gaseous Hf(NMe2)3(OSiH3)⁺, doublet, cation of: tris(dimethylamido)(siloxo)hafnium / ωB97X-D3(BJ) / maximum bond angle θ(N-Hf-O): 117 °